α-Ti (P63/mmc) | r2SCAN meta-GGA | density of states N(E) averaged over approximately EF ± 0.2 eV: 0.903 states/eV per atom | ⟨vF⟩: 3.157 10⁵ m/s
TiTaAl6 (Cmmm), -1.5% biaxial strain in the (010) plane | LAK | density of states N(E) averaged over approximately EF ± 0.2 eV: 0.242 states/eV per atom
AuO2F6 (P-1), at 2 GPa | DFT-LDA (remark: doubtful: the result may owe much to the strain of another method's geometry) | density of states N(E) averaged over approximately EF ± 0.2 eV: 0.872 states/eV per atom
Mn2CoPd (P4/mmm), +2% uniaxial strain along [001] | r²SCAN+rVV10 | density of states N(E) averaged over approximately EF ± 0.2 eV: 0.333 states/eV per atom | ⟨vF⟩: 5.260 10⁵ m/s | spin polarization ratio near the Fermi energy: 38.36 % | largest atomic spin magnetic moment: 3.680 μ_B
HfTa2ZrSi4 (Pmm2) | DFT (PBE) | density of states N(E) averaged over approximately EF ± 0.2 eV: 0.455 states/eV per atom
cadmium (I4/mmm) | revPBE | density of states N(E) averaged over approximately EF ± 0.2 eV: 0.311 states/eV per atom | ⟨vF⟩: 14.03 10⁵ m/s | C11: 42.25 GPa | C12: 53.00 GPa | C13: 34.65 GPa | C33: 98.15 GPa
FePtPd2 (Fm-3m), at 2 GPa | r2SCAN meta-GGA | density of states N(E) averaged over approximately EF ± 0.2 eV: 0.679 states/eV per atom | ⟨vF⟩: 3.378 10⁵ m/s | spin polarization ratio near the Fermi energy: -36.11 % | largest atomic spin magnetic moment: 3.488 μ_B
HfZr3WC5 (R3m), -1.5% uniaxial strain along [11-20] | vdW-DF-cx | density of states N(E) averaged over approximately EF ± 0.2 eV: 0.231 states/eV per atom
GeSiP2 (Cm) | DFT (PBEsol) | density of states N(E) averaged over approximately EF ± 0.2 eV: 0.194 states/eV per atom | ⟨vF⟩: 13.11 10⁵ m/s
Ta2MoVC4 (C2/m), +2% biaxial strain in the (001) plane | r2SCAN meta-GGA | density of states N(E) averaged over approximately EF ± 0.2 eV: 0.398 states/eV per atom | energy difference ΔE with respect to the unstrained lattice: 16.72 meV per atom | average of the two in-plane principal stresses (tension taken as positive): 12.44 GPa
Hf4ZrC2N3 (Imm2), -1% biaxial strain in the (001) plane | vdW-DF-cx | density of states N(E) averaged over approximately EF ± 0.2 eV: 0.268 states/eV per atom
Nb2W2Mo (C2/m), -2% biaxial strain in the (001) plane | DFT (PBE) | density of states N(E) averaged over approximately EF ± 0.2 eV: 0.502 states/eV per atom
HfTi2N2O (I4mm) | DFT (PBEsol) | density of states N(E) averaged over approximately EF ± 0.2 eV: 0.464 states/eV per atom | Hill shear modulus: 132.8 GPa | VRH-averaged elastic modulus E: 340.4 GPa | C11: 458.3 GPa | C12: 236.7 GPa | C13: 117.7 GPa
fcc zirconium | AM05 | density of states N(E) averaged over approximately EF ± 0.2 eV: 1.512 states/eV per atom | ⟨vF⟩: 4.805 10⁵ m/s
Sr2TiRuO6 (P4/mmm), -2.25% biaxial strain in the (001) plane | DFT (PBEsol) | density of states N(E) averaged over approximately EF ± 0.2 eV: 0.305 states/eV per atom | energy difference ΔE with respect to the unstrained lattice: 17.39 meV per atom | average of the two in-plane principal stresses (tension taken as positive): -10.81 GPa
iron(II) sulfide (P6_3/mmc), at 2 GPa | DFT (PBE) (remark: doubtful) | density of states N(E) averaged over approximately EF ± 0.2 eV: 0.992 states/eV per atom | ⟨vF⟩: 2.683 10⁵ m/s